DFT results

compound, space group, case, functional, remark, result
cubic Sc2O3, Ia-3, "Y on Sc's site, on the 24d site with 6 O neighbours at a mean 2.12 Å", DFT (r2SCAN), this charge state isn't settled, "nearest-neighbour Y–O distance, charge state +1 2.14 Å; off-center distance of the Y dopant, charge state +1 0.03 Å"
wurtzite BeO, -, Y-for-Be substitution, DD-RSH-CAM, -, "nearest-neighbour Y–O distance, charge state +1 2.03 Å; off-center distance of the Y dopant, charge state +1 0.05 Å; nearest-neighbour Y–O distance, charge state 0 2.06 Å; off-center distance of the Y dopant, charge state 0 0.16 Å; nearest-neighbour Y–O distance, charge state -1 2.03 Å; off-center distance of the Y dopant, charge state -1 0.42 Å"
ZrSiO4, I41/amd, Y on Si's site, DD-RSH-CAM, this charge state isn't settled, "nearest-neighbour Y–O distance, charge state +3 1.98 Å; off-center distance of the Y dopant, charge state +3 1.55 Å; nearest-neighbour Y–O distance, charge state +2 2.02 Å; off-center distance of the Y dopant, charge state +2 1.36 Å; nearest-neighbour Y–O distance, charge state -1 2.00 Å; off-center distance of the Y dopant, charge state -1 0.02 Å"
anatase TiO2, I41/amd, Y on Ti's site, DD-RSH-CAM, this charge state isn't settled, "nearest-neighbour Y–O distance, charge state +3 2.04 Å; off-center distance of the Y dopant, charge state +3 0.57 Å; nearest-neighbour Y–O distance, charge state +2 2.08 Å; off-center distance of the Y dopant, charge state +2 0.10 Å; nearest-neighbour Y–O distance, charge state +1 2.11 Å; off-center distance of the Y dopant, charge state +1 0.09 Å"
ferroelectric LiTaO₃, R3c, Y-for-Li substitution, DFT (r2SCAN), this charge state isn't settled, "nearest-neighbour Y–O distance, charge state +1 2.15 Å; off-center distance of the Y dopant, charge state +1 0.25 Å"
HfZrO4, Cmmm, Y on Hf's site, DFT (r2SCAN), -, "nearest-neighbour Y–O distance, charge state 0 2.18 Å; off-center distance of the Y dopant, charge state 0 0.13 Å"
tetragonal ZrO₂, -, Y-for-Zr substitution, hybrid DFT (HSE06), this charge state isn't settled, "nearest-neighbour Y–O distance, charge state +1 2.17 Å; off-center distance of the Y dopant, charge state +1 0.09 Å; nearest-neighbour Y–O distance, charge state -1 2.22 Å; off-center distance of the Y dopant, charge state -1 0.00 Å"
bixbyite In₂O₃, Ia3̄, "Y-for-In substitution, substitutional on Wyckoff letter d (multiplicity 24), surrounded by 6 oxygen atoms averaging 2.19 Å away", DD-RSH-CAM, this charge state isn't settled, "nearest-neighbour Y–O distance, charge state +2 2.18 Å; off-center distance of the Y dopant, charge state +2 0.20 Å; nearest-neighbour Y–O distance, charge state 0 2.20 Å; off-center distance of the Y dopant, charge state 0 0.02 Å"
ordered PbZr₀.₅Ti₀.₅O₃, R3m, "Y-for-Pb substitution, at the 3a Wyckoff position with 9 O nearest neighbours, average distance 2.77 Å", hybrid DFT (HSE06), this charge state isn't settled, "nearest-neighbour Y–O distance, charge state +1 2.23 Å; off-center distance of the Y dopant, charge state +1 0.35 Å; nearest-neighbour Y–O distance, charge state 0 2.29 Å; off-center distance of the Y dopant, charge state 0 0.11 Å"
B-Ta₂O₅, -, Y-for-Ta substitution, DD-RSH-CAM, -, "nearest-neighbour Y–O distance, charge state 0 2.07 Å; off-center distance of the Y dopant, charge state 0 0.33 Å; nearest-neighbour Y–O distance, charge state -1 2.11 Å; off-center distance of the Y dopant, charge state -1 0.18 Å; nearest-neighbour Y–O distance, charge state -2 2.09 Å; off-center distance of the Y dopant, charge state -2 0.09 Å"
wurtzite ZnO, -, Y-for-Zn substitution, hybrid DFT (HSE06), -, "nearest-neighbour Y–O distance, charge state +1 2.11 Å; off-center distance of the Y dopant, charge state +1 0.06 Å"